Relaxed structures from a DFT study of the reaction AlHMe2 → AlMe2* + H* (dissociative adsorption) on bare W(110)

They can include metastable forms and reference structures, such as a clean host or a free molecule. Learned potentials proposed many of the starting structures, and made any amorphous part.

A slab (AlC2H7W64), relaxed in r2SCAN+rVV10 with the first 32 atoms held:
74
Lattice="10.9511 0 0 -3.6504 10.3248 0 0 0 25" pbc="T T F"
W 0.913 1.291 6
W 3.65 1.291 6
W 6.388 1.291 6
W 9.126 1.291 6
W 0 3.872 6
W 2.738 3.872 6
W 5.475 3.872 6
W 8.213 3.872 6
W -0.913 6.453 6
W 1.825 6.453 6
W 4.563 6.453 6
W 7.301 6.453 6
W -1.825 9.034 6
W 0.913 9.034 6
W 3.65 9.034 6
W 6.388 9.034 6
W 0 0 8.235
W 2.738 0 8.235
W 5.476 0 8.235
W 8.213 0 8.235
W -0.913 2.581 8.235
W 1.825 2.581 8.235
W 4.563 2.581 8.235
W 7.301 2.581 8.235
W -1.825 5.162 8.235
W 0.913 5.162 8.235
W 3.65 5.162 8.235
W 6.388 5.162 8.235
W -2.738 7.744 8.235
W 0 7.744 8.235
W 2.738 7.744 8.235
W 5.475 7.744 8.235
W 0.905 1.278 10.462
W 3.641 1.3 10.49
W 6.373 1.299 10.488
W 9.122 1.291 10.474
W 0.011 3.865 10.483
W 2.755 3.87 10.481
W 5.48 3.873 10.47
W 8.22 3.871 10.469
W -0.909 6.448 10.476
W 1.822 6.455 10.476
W 4.56 6.459 10.477
W 7.3 6.451 10.481
W -1.827 9.021 10.462
W 0.913 9.035 10.476
W 3.647 9.038 10.479
W 6.383 9.034 10.481
W 8.205 0 12.642
W 10.944 0.003 12.63
W 7.332 2.586 12.625
W 10.027 2.585 12.642
W -1.818 5.165 12.641
W 0.909 5.176 12.647
W 3.653 5.188 12.613
W 6.399 5.178 12.612
W 0.004 7.736 12.648
W -2.73 7.752 12.636
W 2.734 7.754 12.641
W 5.476 7.752 12.648
W -0.926 10.28 12.62
W 1.812 10.316 12.648
W 1.797 2.591 12.72
W 4.592 2.601 12.777
H 1.729 2.759 14.523
Al 3.092 1.573 14.839
H 5.57 3.309 14.811
C 4.74 2.729 15.24
H 5.223 1.985 15.882
H 4.204 3.456 15.863
H 1.693 0.103 16.405
C 2.676 0.573 16.467
H -0.237 10.109 16.641
H 2.684 1.237 17.338

A slab (AlC2H7W64), relaxed in r2SCAN+rVV10 with the first 32 atoms held:
74
Lattice="10.9511 0 0 -3.6504 10.3248 0 0 0 25" pbc="T T F"
W 0.913 1.291 6
W 3.65 1.291 6
W 6.388 1.291 6
W 9.126 1.291 6
W 0 3.872 6
W 2.738 3.872 6
W 5.475 3.872 6
W 8.213 3.872 6
W -0.913 6.453 6
W 1.825 6.453 6
W 4.563 6.453 6
W 7.301 6.453 6
W -1.825 9.034 6
W 0.913 9.034 6
W 3.65 9.034 6
W 6.388 9.034 6
W 0 0 8.235
W 2.738 0 8.235
W 5.476 0 8.235
W 8.213 0 8.235
W -0.913 2.581 8.235
W 1.825 2.581 8.235
W 4.563 2.581 8.235
W 7.301 2.581 8.235
W -1.825 5.162 8.235
W 0.913 5.162 8.235
W 3.65 5.162 8.235
W 6.388 5.162 8.235
W -2.738 7.744 8.235
W 0 7.744 8.235
W 2.738 7.744 8.235
W 5.475 7.744 8.235
W 0.909 1.29 10.476
W 3.645 1.283 10.468
W 6.388 1.293 10.485
W 9.124 1.293 10.474
W -0.003 3.87 10.473
W 2.732 3.865 10.47
W 5.471 3.876 10.486
W 8.203 3.876 10.487
W 4.575 6.449 10.481
W -0.906 6.451 10.478
W 1.831 6.45 10.477
W 7.301 6.455 10.473
W -1.825 9.032 10.479
W 0.917 9.029 10.477
W 3.65 9.034 10.474
W 6.387 9.04 10.472
W 0.001 0.004 12.64
W 2.738 0.015 12.635
W 1.826 2.597 12.638
W 10.027 2.573 12.641
W -1.797 5.155 12.622
W 0.921 5.164 12.643
W 2.747 7.739 12.647
W -2.722 7.754 12.612
W 0.014 7.756 12.642
W 5.477 7.75 12.634
W 4.578 10.307 12.638
W 4.542 2.549 12.663
W 7.305 2.549 12.661
W 3.646 5.156 12.662
W 1.834 10.304 12.663
W 6.391 5.198 12.763
H 5.799 1.663 13.783
Al 5.058 4.169 14.838
H 7.704 5.635 14.752
C 6.874 5.078 15.216
H 7.343 4.235 15.732
H 6.479 5.783 15.958
H 3.471 3.079 16.534
C 4.405 3.637 16.6
H 5.141 3.016 17.117
H 4.228 4.522 17.22

A slab (AlC2H7W64), relaxed in r2SCAN+rVV10 with the first 32 atoms held:
74
Lattice="10.9511 0 0 -3.6504 10.3248 0 0 0 25" pbc="T T F"
W 0.913 1.291 6
W 3.65 1.291 6
W 6.388 1.291 6
W 9.126 1.291 6
W 0 3.872 6
W 2.738 3.872 6
W 5.476 3.872 6
W 8.213 3.872 6
W -0.913 6.453 6
W 1.825 6.453 6
W 4.563 6.453 6
W 7.301 6.453 6
W -1.825 9.034 6
W 0.913 9.034 6
W 3.65 9.034 6
W 6.388 9.034 6
W 0 0 8.235
W 2.738 0 8.235
W 5.476 0 8.235
W 8.213 0 8.235
W -0.913 2.581 8.235
W 1.825 2.581 8.235
W 4.563 2.581 8.235
W 7.301 2.581 8.235
W -1.825 5.162 8.235
W 0.913 5.162 8.235
W 3.65 5.162 8.235
W 6.388 5.162 8.235
W -2.738 7.744 8.235
W 0 7.744 8.235
W 2.738 7.744 8.235
W 5.476 7.744 8.235
W 0.918 1.284 10.488
W 3.654 1.28 10.482
W 6.383 1.299 10.479
W 9.128 1.288 10.476
W 0.007 3.867 10.476
W 2.746 3.863 10.481
W 5.486 3.891 10.459
W 8.227 3.88 10.463
W 1.83 6.447 10.462
W -0.91 6.451 10.478
W 4.562 6.458 10.474
W 7.299 6.459 10.482
W -1.839 9.034 10.476
W 0.905 9.031 10.472
W 3.641 9.048 10.487
W 6.379 9.04 10.483
W -0.902 2.57 12.65
W 7.341 2.614 12.613
W 0.918 5.145 12.64
W 9.113 5.145 12.634
W 3.639 5.175 12.64
W 6.384 5.17 12.64
W -0.008 7.695 12.593
W 2.738 7.71 12.633
W 8.202 7.742 12.642
W 5.466 7.755 12.641
W 7.293 10.322 12.646
W 2.727 0.009 12.689
W 8.179 0.014 12.685
W 1.82 2.588 12.656
W 4.552 2.641 12.713
W 1.773 10.262 12.715
H 4.437 2.585 14.515
H -0.609 9.979 14.647
Al 6.014 1.626 14.741
C 0.537 10.116 14.668
H 0.838 9.176 15.139
H 4.203 0.559 15.458
C 6.417 1.599 16.647
H 7.261 2.26 16.862
H 6.7 0.594 16.97
H 5.571 1.927 17.255

A slab (AlC2H7W64), relaxed in r2SCAN+rVV10 with the first 32 atoms held:
74
Lattice="10.9511 0 0 -3.6504 10.3248 0 0 0 25" pbc="T T F"
W 0.913 1.291 6
W 3.65 1.291 6
W 6.388 1.291 6
W 9.126 1.291 6
W 0 3.872 6
W 2.738 3.872 6
W 5.475 3.872 6
W 8.213 3.872 6
W -0.913 6.453 6
W 1.825 6.453 6
W 4.563 6.453 6
W 7.301 6.453 6
W -1.825 9.034 6
W 0.913 9.034 6
W 3.65 9.034 6
W 6.388 9.034 6
W 0 0 8.235
W 2.738 0 8.235
W 5.476 0 8.235
W 8.213 0 8.235
W -0.913 2.581 8.235
W 1.825 2.581 8.235
W 4.563 2.581 8.235
W 7.301 2.581 8.235
W -1.825 5.162 8.235
W 0.913 5.162 8.235
W 3.65 5.162 8.235
W 6.388 5.162 8.235
W -2.738 7.744 8.235
W 0 7.744 8.235
W 2.738 7.744 8.235
W 5.475 7.744 8.235
W 0.906 1.297 10.483
W 3.644 1.288 10.476
W 6.382 1.298 10.477
W 9.119 1.292 10.483
W 0.015 3.87 10.472
W 2.747 3.865 10.483
W 5.485 3.866 10.487
W 8.226 3.869 10.476
W -0.916 6.452 10.476
W 1.827 6.451 10.477
W 4.559 6.454 10.476
W 7.301 6.456 10.469
W -1.829 9.035 10.479
W 0.905 9.023 10.46
W 3.651 9.033 10.483
W 6.387 9.036 10.472
W 2.739 0.021 12.648
W 1.827 2.59 12.639
W -1.823 5.187 12.601
W 0.92 5.168 12.637
W 3.643 5.162 12.649
W 6.41 5.172 12.643
W 5.467 7.742 12.635
W 8.208 7.745 12.639
W 0.011 7.758 12.632
W 1.797 10.276 12.627
W 7.29 10.306 12.634
W -0.903 2.559 12.698
W 4.605 2.563 12.731
W 7.376 2.614 12.729
W 2.745 7.724 12.662
W 4.538 10.278 12.654
H 4.909 4.275 13.749
Al 6.127 1.295 14.734
C 8.67 2.478 14.659
H 9.787 2.763 14.689
H 8.678 1.559 15.254
H 8.278 3.291 15.279
C 6.227 1.267 16.681
H 6.992 0.571 17.035
H 5.27 0.948 17.1
H 6.457 2.256 17.086

A slab (AlC2H7W64), relaxed in r2SCAN+rVV10 with the first 32 atoms held:
74
Lattice="10.9511 0 0 -3.6504 10.3248 0 0 0 25" pbc="T T F"
W 0.913 1.291 6
W 3.65 1.291 6
W 6.388 1.291 6
W 9.126 1.291 6
W 0 3.872 6
W 2.738 3.872 6
W 5.475 3.872 6
W 8.213 3.872 6
W -0.913 6.453 6
W 1.825 6.453 6
W 4.563 6.453 6
W 7.301 6.453 6
W -1.825 9.034 6
W 0.913 9.034 6
W 3.65 9.034 6
W 6.388 9.034 6
W 0 0 8.235
W 2.738 0 8.235
W 5.476 0 8.235
W 8.213 0 8.235
W -0.913 2.581 8.235
W 1.825 2.581 8.235
W 4.563 2.581 8.235
W 7.301 2.581 8.235
W -1.825 5.162 8.235
W 0.913 5.162 8.235
W 3.65 5.162 8.235
W 6.388 5.162 8.235
W -2.738 7.744 8.235
W 0 7.744 8.235
W 2.738 7.744 8.235
W 5.475 7.744 8.235
W 0.906 1.297 10.483
W 3.644 1.288 10.476
W 6.382 1.298 10.476
W 9.12 1.292 10.482
W 0.015 3.87 10.472
W 2.747 3.865 10.483
W 5.485 3.866 10.487
W 8.227 3.869 10.476
W -0.916 6.452 10.477
W 1.827 6.451 10.477
W 4.559 6.454 10.476
W 7.301 6.456 10.468
W -1.829 9.036 10.479
W 0.905 9.023 10.46
W 3.651 9.033 10.483
W 6.387 9.036 10.472
W 2.74 0.022 12.648
W 1.827 2.59 12.639
W -1.823 5.188 12.601
W 0.921 5.168 12.637
W 3.643 5.163 12.649
W 6.409 5.173 12.643
W 5.467 7.742 12.634
W 8.208 7.746 12.639
W 0.011 7.759 12.632
W 1.798 10.277 12.629
W 7.29 10.306 12.635
W -0.903 2.559 12.698
W 4.605 2.565 12.729
W 7.377 2.615 12.729
W 2.745 7.725 12.662
W 4.538 10.278 12.654
H 4.91 4.275 13.749
Al 6.122 1.3 14.735
C 8.664 2.491 14.66
H 9.787 2.754 14.687
H 8.662 1.577 15.263
H 8.284 3.313 15.276
C 6.191 1.309 16.683
H 7.031 0.727 17.069
H 5.271 0.88 17.088
H 6.281 2.328 17.068

A slab (AlC2H7W64), relaxed in r2SCAN+rVV10 with the first 32 atoms held:
74
Lattice="10.9511 0 0 -3.6504 10.3248 0 0 0 25" pbc="T T F"
W 0.913 1.291 6
W 3.65 1.291 6
W 6.388 1.291 6
W 9.126 1.291 6
W 0 3.872 6
W 2.738 3.872 6
W 5.475 3.872 6
W 8.213 3.872 6
W -0.913 6.453 6
W 1.825 6.453 6
W 4.563 6.453 6
W 7.301 6.453 6
W -1.825 9.034 6
W 0.913 9.034 6
W 3.65 9.034 6
W 6.388 9.034 6
W 0 0 8.235
W 2.738 0 8.235
W 5.476 0 8.235
W 8.213 0 8.235
W -0.913 2.581 8.235
W 1.825 2.581 8.235
W 4.563 2.581 8.235
W 7.301 2.581 8.235
W -1.825 5.162 8.235
W 0.913 5.162 8.235
W 3.65 5.162 8.235
W 6.388 5.162 8.235
W -2.738 7.744 8.235
W 0 7.744 8.235
W 2.738 7.744 8.235
W 5.475 7.744 8.235
W 0.914 1.289 10.475
W 3.651 1.288 10.479
W 6.392 1.294 10.487
W 9.117 1.298 10.485
W 0.008 3.871 10.472
W 2.744 3.871 10.478
W 5.486 3.865 10.489
W 8.217 3.872 10.475
W 1.826 6.449 10.476
W -0.916 6.451 10.48
W 4.563 6.45 10.477
W 7.301 6.459 10.472
W -1.831 9.034 10.48
W 0.906 9.025 10.462
W 3.649 9.03 10.474
W 6.384 9.039 10.478
W 2.734 0.01 12.649
W 10.944 -0.001 12.644
W -0.889 2.583 12.632
W 1.823 2.583 12.639
W -1.817 5.175 12.611
W 0.925 5.162 12.64
W 6.4 5.192 12.634
W -2.738 7.747 12.642
W 2.752 7.737 12.643
W 0.008 7.756 12.635
W 5.467 7.755 12.638
W 1.795 10.297 12.64
W 4.553 2.532 12.682
W 3.641 5.158 12.652
W 4.548 10.317 12.669
W 7.358 2.584 12.772
H 4.921 4.246 13.727
Al 6.472 1.119 14.816
H 7.559 3.93 14.777
C 7.222 2.99 15.234
H 6.338 3.272 15.82
H 8.029 2.699 15.913
H 2.091 9.609 16.454
C 6.167 0.283 16.556
H 7.116 0.195 17.095
H 5.489 0.886 17.167

A slab (AlC2H7W64), relaxed in r2SCAN+rVV10 with the first 32 atoms held:
74
Lattice="10.9511 0 0 -3.6504 10.3248 0 0 0 25" pbc="T T F"
W 0.913 1.291 6
W 3.65 1.291 6
W 6.388 1.291 6
W 9.126 1.291 6
W 0 3.872 6
W 2.738 3.872 6
W 5.476 3.872 6
W 8.213 3.872 6
W -0.913 6.453 6
W 1.825 6.453 6
W 4.563 6.453 6
W 7.301 6.453 6
W -1.825 9.034 6
W 0.913 9.034 6
W 3.65 9.034 6
W 6.388 9.034 6
W 0 0 8.235
W 2.738 0 8.235
W 5.476 0 8.235
W 8.213 0 8.235
W -0.913 2.581 8.235
W 1.825 2.581 8.235
W 4.563 2.581 8.235
W 7.301 2.581 8.235
W -1.825 5.162 8.235
W 0.913 5.162 8.235
W 3.65 5.162 8.235
W 6.388 5.162 8.235
W -2.738 7.744 8.235
W 0 7.744 8.235
W 2.738 7.744 8.235
W 5.476 7.744 8.235
W 0.901 1.291 10.474
W 3.642 1.298 10.484
W 6.379 1.299 10.482
W 9.114 1.291 10.47
W 0.008 3.866 10.483
W 2.744 3.865 10.477
W 5.484 3.877 10.48
W 8.222 3.863 10.481
W -0.911 6.45 10.471
W 1.82 6.453 10.483
W 4.569 6.466 10.461
W 7.301 6.453 10.479
W -1.823 9.029 10.47
W 0.914 9.035 10.476
W 3.646 9.039 10.478
W 6.39 9.034 10.477
W 5.472 0.004 12.641
W 8.205 0.003 12.633
W 7.31 2.574 12.65
W -1.807 5.172 12.63
W 3.66 5.237 12.627
W -0.004 7.746 12.639
W 5.455 7.724 12.633
W 8.208 7.726 12.638
W -0.912 10.317 12.626
W 7.295 10.287 12.599
W 1.778 2.533 12.724
W -0.919 2.598 12.698
W 4.519 2.583 12.727
W 0.933 5.206 12.656
W 6.384 5.162 12.667
W 2.725 7.762 12.658
H 6.042 3.435 13.757
H -0.649 2.393 14.683
C 0.47 2.675 14.652
Al 2.987 3.846 14.725
H 0.863 1.855 15.263
H 0.462 3.585 15.261
C 2.918 3.928 16.671
H 2.187 4.664 17.015
H 2.656 2.96 17.106
H 3.893 4.222 17.068
